Simulation summary

Q: What does r2SCAN+rVV10 give for a Mg₃SSe₂(0 1 0) slab [Cc] (18.6 Å slab)?
A: The electron affinity (EA) is 3.04 eV.

Q: What does DFT (r2SCAN) give for Zn replacing Mg (ZnMg) (next to 1 Ca and 11 Mg) in CaMg₈ [I4/mmm] (substituted fraction x = 1/24)?
A: The ΔE_sub is 0.01 eV.

Q: What does r2SCAN+SOC give for a Hf₆CuAs₂(101̄0) slab [P6̄2m] (19.0 Å slab) (remark: doubtful: it includes the strain energy of another functional's geometry)?
A: The surface energy is 1.82 J/m2.

Task: estimate the HSEsol+SOC result for Ba₂AuP [R3̄m].
Answer: calculated band gap 1.10 eV

Q: What does DFT-PBEsol give for Mn₂VCo₆Ge₃ [Immm]?
A: The V/N is 11.4 Å³/atom.

Q: What does hybrid DFT (HSE06) give for a CaMnRuSi₂(1 0 0) slab [I4̄m2] (6.0 Å slab)?
A: The magnetization M is 0.73 μB/atom.

Q: What does SCAN+rVV10 give for Y₃Rh₂AuIn₃ [P31m]?
A: The near-Fermi-level density of states (DOS, window half-width ≈ 0.4 eV) is 0.604 states/eV per atom.

Q: What does vdW-DF-cx give for an isolated sheet of CrAlSe₃ [Cmc2₁] (2-layer slab)?
A: The calculated band gap is 0.62 eV.

Task: estimate the DFT-PBEsol result for a neutral Sc vacancy defect (VSc) in ScAgGa [P6̄m2] (relative to the pure elements, supercell of 36 atoms).
Answer: defect formation energy 2.58 eV

Q: What does BEEF-vdW give for In replacing Sn (InSn) in SnSb₄Se₇ [P2₁/m] (substituted fraction x = 1/4) (remark: doubtful: it includes the strain energy of another functional's geometry)?
A: The ΔE_sub is 0.53 eV.

Q: What does DFT (r2SCAN) give for a Ta₂Mo(1 1 0) slab [I4/mmm] (4.5 Å slab)?
A: The surface energy is 2.79 J/m2.

Q: What does DFT (r2SCAN) give for RhAgTe₄ [P2/m]?
A: The near-Fermi-level density of states (DOS, window half-width ≈ 0.2 eV) is 0.320 states/eV per atom.

Q: What does sX-LDA give for a Li₂AgAsS₄(1 0 0) slab [I4̄2m] (8.3 Å slab)?
A: The calculated min. direct gap is 1.750 eV.

Task: estimate the hybrid DFT (HSE06) result for Hf substituting for Co in CoPt3 [Pm-3m] (1 in 8).
Answer: near-Fermi-level density of states (DOS, window half-width ≈ 0.4 eV) 0.550 states/eV per atom, near-EF spin polarization -1.42 %, net spin magnetization integrated over the cell 23.66 Bohr magnetons and max. atomic spin moment ms 2.528 Bohr magnetons

Task: estimate the DFT-PBEsol result for the (001) surface of RbNaZnS2 [C2/c] (10.6 Å film).
Answer: electron affinity (EA) 2.28 eV

Task: estimate the optB88-vdW result for MgLaSi2 [I41/amd].
Answer: near-Fermi-level density of states (DOS, window half-width ≈ 0.4 eV) 0.230 states/eV per atom

Task: estimate the AM05 result for W replacing Nb (WNb) in L12 NbRu₃ [Pm3̄m] (substituted fraction x = 1/8).
Answer: near-Fermi-level density of states (DOS, window half-width ≈ 0.4 eV) 1.076 states/eV per atom

Task: estimate the vdW-DF-cx result for IrCo2Ni [P4/mmm].
Answer: near-Fermi-level density of states (DOS, window half-width ≈ 0.4 eV) 1.384 states/eV per atom, near-EF spin polarization -22.01 % and max. atomic spin moment ms 1.638 Bohr magnetons

Task: estimate the HSEsol result for ScHfIr₂ [P4/mmm] (remark: doubtful).
Answer: near-Fermi-level density of states (DOS, window half-width ≈ 0.4 eV) 0.318 states/eV per atom

Task: estimate the DFT (r2SCAN) result for a neutral In vacancy (next to 4 As) in InAlAsSb [Cm] (32-atom cell).
Answer: average nearest-neighbor outward relaxation at the defect site -0.188 Å and maximum host-atom displacement 0.253 Å

Q: What does PET-OMat-S (machine-learned potential) give for a neutral Ta-on-Ru antisite (site 2 of 3) in Ti2Ta2Ru3Cu [R3m] (32-atom cell, from the pure elements)?
A: The defect formation energy is 1.01 eV.

Q: What does hybrid DFT (HSE06) give for a SnGeSe₄(1 0 1) slab [P4̄2c] (5.0 Å slab)?
A: The ionization potential is 6.66 eV.

Q: What does MGGAC give for BaMg4Ge2Si [P4/mmm]?
A: The near-Fermi-level density of states (DOS, window half-width ≈ 0.4 eV) is 0.112 states/eV per atom.

Q: What does DFT (r2SCAN) give for Al₂Si₂S₃O₃ [P1]?
A: The V/N is 14.4 Å³/atom.